First-principles data

- LiPd5As in P4/mmm: DFT-HSE06 (remark: doubtful) DOS within ~0.2 eV of EF 0.200 states/eV per atom
- orthorhombic Nb-Ru-Cu compound Nb2RuCu in #65: DFT-HSE06 DOS within ~0.2 eV of EF 0.529 states/eV per atom, Fermi velocity averaged over the Fermi surface 5.858 10⁵ m/s
- anti-CdI2-type Ti2O in P-3m1: DFT-HSE06 (remark: without LO-TO splitting) maximum zone-center phonon frequency (no LO-TO splitting) 505 1/cm
- trigonal MgCd3S3Se in #156, +2.4% (0001) biaxial strain, out-of-plane dimension fixed: DFT-HSE06 calculated E_gap 2.0 eV